Within DFT-HSE06, NH4Cl [P-43m] is found to have a calculated minimum direct energy gap of 6.52 eV.